Simulation summary

With HISS, we obtain for a near-interface C dangling bond with three Si back-bonds at SiO2/4H-SiC(1-100) (1.4 Å into the 4H-SiC from interface 2) (remark: one site in one model; the same calculation in HSE06 failed its lab check) an ε(0/-1) − E_VBM, 4H-SiC of 2.17 eV.
Calculations on a Si dangling bond (backed by three C) with N in place of the Si near the interface of Al2O3 on 4H-SiC(0001) (d = 0.9 Å into 4H-SiC, interface 1: Al2O3/Si-face 4H-SiC(0001)) with DFT-r2SCAN (remark: one site in one model; the same calculation in HSE06 missed its lab check) yield an ε(+1/0) − E_VBM, 4H-SiC of 0.46 eV and an ε(0/-2) − E_VBM, 4H-SiC of 2.57 eV.